Computed values

InAs (F-43m) at 6.25% C occupancy of the As site (1.1×10²¹ C atoms per cm³), periodically arranged neutral impurities, cell dimensions from r2SCAN+rVV10 for the undoped crystal, no spin-orbit interaction by TASK on r²SCAN geometries (remark: the same calculation in HSE06 missed its lab check) → calculated doping-induced band gap change between the host-like band edges -0.192 eV
amorphous phase of In-Ga-Zn-O with 1:3:2 cation stoichiometry, O atom (bonded to 3 Ga; 2.80 Å from the defect) at an O vacancy (charge 0; the missing O was bonded to 1 In and 3 Ga; nearest metals Ga at 1.4 Å, Ga at 1.5 Å, Ga at 2.4 Å, In at 2.4 Å and Ga at 3.2 Å) by LAK on r²SCAN geometries (remark: such values missed their lab check; a learned potential made the glass) → C_Q(¹⁷O) 5.28 MHz
amorphous Si2N2O, reaction Si-N + H2O → Si-OH + H-N of one molecule with one Si-N bond, at one 1.79 Å bond picked for a low transition state, with the attacked Si bonded to 4 N, and the leaving N to 3 Si at angles of 93° and 156° to the bond by r²SCAN+rVV10 (remark: not checked against measurements; a learned potential made the glass) → pre-reactive complex energy relative to the separated reactants (free molecule and empty glass) -0.47 eV
amorphous Ga2O3, Ga atom (bonded to 5 O; 3.95 Å from the defect) at an O vacancy holding one H (charge +1; as H on metal; the missing O was bonded to 3 Ga; nearest metals Ga at 1.8 Å, Ga at 1.9 Å, Ga at 2.4 Å, Ga at 3.3 Å and Ga at 3.6 Å) by HSE06 on r²SCAN geometries (remark: such values missed their lab check; a learned potential made the glass; the sign means little, as η is near 1) → nuclear quadrupole coupling constant C_Q of ⁷¹Ga -11.0 MHz
TaNCl adsorbed on the N termination of epsilon-TaN(10-11) by optB88-vdW//rev-vdW-DF2 (remark: the same calculation in rev-vdW-DF2 missed its lab check) → formation energy taking Ta(s), HCl(g), NH3(g) and H2(g) as the reference states -3.25 eV
additional O atom in a-W4N, one structural model, energetically preferred site, distances to W: 2.01, 2.02, 2.07, 2.10 Å by DFT-r2SCAN (remark: a learned potential made the glass) → O vibrational frequency (frozen host, lowest of three modes) 452 cm^-1, O vibrational frequency (host atoms fixed, middle of three modes) 462 cm^-1, highest of the three normal-mode frequencies of oxygen in a rigid host 701 cm^-1
monoclinic hafnium oxide [P2_1/c], V_O–F_O, charge -2, spin 1/2, on the O site with 4 Hf at a mean 2.20 Å and the O site with 3 Hf at a mean 2.08 Å, about C1 symmetry, nucleus: Hf with 6 O at 2.13 to 2.32 Å, 3.17 Å from the atom with the most spin by DFT-HSE06 (remark: hardly checked against measurements for such a metal; the orbital term is left out, and may be large; the isotropic part lacks core polarization) → smallest-magnitude principal value of the ¹⁷⁷Hf hyperfine tensor 78.7 MHz, ¹⁷⁷Hf HFC principal value A_ii (second largest in magnitude) 81.8 MHz, largest-magnitude principal value of the ¹⁷⁷Hf hyperfine tensor 103 MHz
amorphous In2O3, In atom (bonded to 6 O at 2.10 to 2.36 Å), defect-free, quenched sample 2 by HSE06 on r²SCAN geometries (remark: such values missed their lab check, which had only other elements; a learned potential made the glass) → ¹¹⁵In quadrupolar coupling constant C_Q -166 MHz